When Be1 In2 Se4 (space group I-42m) is calculated with r²SCAN+rVV10, the root-mean-square displacement of Be along one axis at 298 K is 0.119 Å, the root-mean-square displacement of In along one axis at 298 K is 0.109 Å and the root-mean-square displacement of Se along one axis at 298 K is 0.109 Å.

When As1 Ga1 S1 Zn1 (space group R3m) is calculated with r²SCAN, the d<sub>NN</sub>(Ga–S) is 2.35 Å, the d<sub>NN</sub>(Zn–S) is 2.40 Å and the d<sub>NN</sub>(Ga–As) is 2.41 Å.

We ran r²SCAN on SmNiP (space group P63/mmc) (remark: 4f levels left out) and found that its calculated E<sub>gap</sub> is 0.00 eV.

When holes in MgZn7O8 (space group Cm) is calculated with r²SCAN + spin-orbit coupling, the absolute Seebeck coefficient S(T = 600 K) at doping level N = 1e+18 cm⁻³ is 755 μV/K, the absolute Seebeck coefficient S(T = 600 K) at doping level N = 1e+19 cm⁻³ is 557 μV/K, the absolute Seebeck coefficient S(T = 600 K) at doping level N = 1e+20 cm⁻³ is 361 μV/K and the absolute Seebeck coefficient S(T = 600 K) at doping level N = 1e+21 cm⁻³ is 181 μV/K.

When Ba1 Mn4 O12 Sr3 (space group P-6m2) is calculated with r²SCAN+U and HSE06, the maximum e<sub>33</sub> over all directions is 0.13 C/m2, the effective d<sub>33</sub> along the optimum direction is 0.8 pC/N, the maximum piezoelectric strain constant in shear is 1.6 pC/N, the abs(d<sub>h</sub>) is 0.0 pC/N, the piezoelectric voltage constant g<sub>33</sub> maximized over crystal orientation is 5.1 mV m/N and the maximum piezoelectric coupling k² for the thickness mode is 0.0 %.

We ran r²SCAN on Ba1 Mg1 O8 S2 (space group R-3) and found that its root-mean-square displacement of Ba along one axis at 0 K is 0.040 Å, its root-mean-square displacement of Mg along one axis at 0 K is 0.052 Å, its root-mean-square displacement of S along one axis at 0 K is 0.041 Å and its root-mean-square displacement of O along one axis at 0 K is 0.061 Å.

We ran r²SCAN+rVV10 on ilmenite-type TiSnO<sub>3</sub> (at 300 K) and found that its cubic anharmonicity of the forces at classical thermal amplitudes as a percentage of the harmonic term is 16, its percentage of the inverse lifetime of heat-carrying phonons due to four-phonon collisions is 6 and its percentage of lattice thermal conductivity from wave-like tunnelling is 3.

When P3 Sc7 (space group P6<sub>3</sub>mc) is calculated with r²SCAN, the d<sub>NN</sub>(Sc–P) is 2.63 Å.

We ran r²SCAN on Li7 Nb1 O6 (space group R3) (at 300 K) and found that its 50% thermal conductivity accumulation frequency is 79 cm^-1 and its 90% thermal conductivity accumulation frequency is 152 cm^-1.

We ran r²SCAN on Bi1 O6 Sc1 Zn2 (space group R3) and found that its root-mean-square displacement of Bi along one axis at 0 K is 0.027 Å, its root-mean-square displacement of Zn along one axis at 0 K is 0.044 Å, its root-mean-square displacement of Sc along one axis at 0 K is 0.041 Å and its root-mean-square displacement of O along one axis at 0 K is 0.056 Å.

When electrons in Ga4 Mg1 O7 (space group C2/c) is calculated with r²SCAN + spin-orbit coupling, the absolute Seebeck coefficient S(T = 900 K) at doping level N = 1e+18 cm⁻³ is -495 μV/K, the absolute Seebeck coefficient S(T = 900 K) at doping level N = 1e+19 cm⁻³ is -300 μV/K and the absolute Seebeck coefficient S(T = 900 K) at doping level N = 1e+20 cm⁻³ is -127 μV/K.

When holes in CsCu3O2 (space group P-3m1) is calculated with r²SCAN + spin-orbit coupling, the peak τ-scaled power factor σS²/τ at 300 K is 16 ×10¹⁰ W/(m K² s), the peak τ-scaled power factor σS²/τ at 600 K is 37 ×10¹⁰ W/(m K² s) and the peak τ-scaled power factor σS²/τ at 900 K is 56 ×10¹⁰ W/(m K² s).

When Ge2 Rb2 S5 (space group C2/c) (at 300 K) is calculated with r²SCAN+rVV10, the cubic anharmonicity of the forces at classical thermal amplitudes as a percentage of the harmonic term is 19, the percentage of the inverse lifetime of heat-carrying phonons due to four-phonon collisions is 16 and the percentage of lattice thermal conductivity from wave-like tunnelling is 38.

We ran r²SCAN + spin-orbit coupling on AgSn2As3 (space group Cc) (remark: The undoped crystal's own electrons and holes change the coefficient by 10 μV/K or more up to 10¹⁹ per cm³ at 300 K, up to 10²⁰ at 600 K and up to 10²⁰ at 900 K, and the second set's often at heavier doping and lower temperature too. Those values, of which some even have their sign reversed, hang on the overlap, and on giving electrons and holes the same relaxation time. r2SCAN can close a real gap. HSE06 gives these bands a gap of 0.04 eV) and found that its intrinsic carrier density at 300 K is 1e+19 cm^-3, its intrinsic carrier density at 600 K is 2.8e+19 cm^-3 and its intrinsic carrier density at 900 K is 5.9e+19 cm^-3.

We ran r²SCAN + spin-orbit coupling on Sr2CrN3 (space group P-1) (remark: The undoped crystal's own electrons and holes change the coefficient by 10 μV/K or more up to 10¹⁸ per cm³ at 600 K and up to 10¹⁹ at 900 K, and the second set's often at heavier doping and lower temperature too. Those values, of which some even have their sign reversed, hang on the gap, and on giving electrons and holes the same relaxation time. r2SCAN usually makes a gap too narrow. HSE06 gives these bands a gap of 1.94 eV) and found that its undoped thermopower at 600 K with ∇T along the direction of best electrical conduction is -645 μV/K, its undoped thermopower at 900 K with ∇T along the direction of best electrical conduction is -491 μV/K, its thermopower S at 600 K (undoped, direction of second-highest electrical conductivity) is -324 μV/K, its thermopower S at 900 K (undoped, direction of second-highest electrical conductivity) is -242 μV/K, its undoped Seebeck coefficient along the third-best conducting direction at 600 K is -206 μV/K and its undoped Seebeck coefficient along the third-best conducting direction at 900 K is -258 μV/K.

We ran r²SCAN+rVV10 on Cl1 O3 Pb1 V1 (space group Pnma) and found that its frequency of the highest phonon mode is 1012 cm^-1, its frequency of the uppermost LO branch as q → 0 is 1012 cm^-1, its average phonon wavenumber is 316 cm^-1, its equivalent Debye temperature for the first phonon frequency moment is 607 K, its width of the widest forbidden frequency range between phonon bands is 198 cm^-1 and its vibrational zero-point energy is 58.8 meV/atom.